First-principles data

We ran transition-state theory on HSE06-D3(BJ)//r2SCAN+rVV10 on the reaction Ga-O-H* + TiCl4 → Ga-O-TiCl3* + HCl (next cycle's ligand exchange; following O-H* + GaMe3 → O-GaMe2* + CH4 and then O-GaMe2* + H2O → O-GaMe(OH)* + CH4 and then O-GaMe(OH)* + H2O → O-Ga(OH)2* + CH4; the grafted Ga is bonded to one O and one OH of the surface) on α-cristobalite SiO$_2$(101) with a single-silanol surface concentration of 4.9 × 10¹⁴ cm⁻² (1.63 nm² supercell) (remark: r2SCAN+rVV10 missed its lab check on barriers; the starting surface has a lower form) and found that its base-10 logarithm of the forward reaction rate (s⁻¹ per vacant site) for the gaseous reactant at 1 Torr and 400 °C is 4.3, its log10 of the rate constant (s⁻¹) for reaction from the adsorbed state at 100 °C is 4.9, its log10 of the rate constant (s⁻¹) for reaction from the adsorbed state at 200 °C is 6.7, its log10 of the rate constant (s⁻¹) for reaction from the adsorbed state at 300 °C is 7.9 and its log10 of the rate constant (s⁻¹) for reaction from the adsorbed state at 400 °C is 8.8.